Calculated properties

| compound | case | method | remark | density of states within about 0.2 eV of the Fermi level [states/eV per atom] |
|---|---|---|---|---|
| MoSSe | sheet | LDA (VWN) | doubtful | 0.463 |